DFT results

β-SiC; GGA-PBEsol (remark: doubtful); ΔH_mix from the Fd-3m end members C and Si -271.8 meV atom⁻¹
SiC3 [P-4m2, #115]; GFN1-xTB (tight binding) (remark: doubtful: the cell and its end members may not have kept one structure); ΔH_mix from the Fd-3m end members C and Si 585.3 meV atom⁻¹
Si7C [P-43m, #215]; GGA-PBE (remark: doubtful: it includes the strain energy of another functional's geometry); ΔH_mix from the Fd-3m end members C and Si 171.9 meV atom⁻¹
Si5C3 [P-43m]; GGA-PBEsol (remark: doubtful); ΔH_mix from the Fd-3m end members C and Si 170.4 meV atom⁻¹
Si3C [P-4m2]; PET-MAD-S 1.6 (machine-learned potential) (remark: doubtful: the cell and its end members may not have kept one structure); ΔH_mix from the Fd-3m end members C and Si 226.1 meV atom⁻¹
Si3C5 [P-43m, #215]; GGA-PBEsol; ΔH_mix from the Fd-3m end members C and Si 153.9 meV atom⁻¹